| formula | system | functional | remark | solution energy (taking up hexagonal La2O3 and HF and giving off rutile TiO2 and H2O) [eV per La] | change in the vacuum level difference across the slab relative to the undoped slab (surface closer to the dopants minus surface farther away) [eV] |
|---|---|---|---|---|---|
| a free-standing (110) film of 6 cation layers cut from rutile (P42/mnm) TiO2 | 2×1 cell, bare, doped with 1 La for Ti and 1 F for O per 38 Å² cell, dopants in the second cation layer | LDA on r2SCAN+rVV10 geometries | not checked against measurements | 0.509 | 0.47 |